{"compound": "F diffusion along the coincident-site Rh(111)/Al2O3(0001) heterointerface (Al-terminated α-Al2O3)", "system": "3:1 surface unit cells, twist angle 30°, in-plane strain in Al2O3 of -2.2% and -2.2%", "method": "r2SCAN", "remark": "this method missed its lab check; an idealized interface; some host atoms leave their sites in the lowest form; the cell's two interfaces act on each other across the thin layer", "F interstitial migration barrier along [-101] [eV]": 0.64, "F interstitial migration barrier along [1-21] [eV]": 0.64}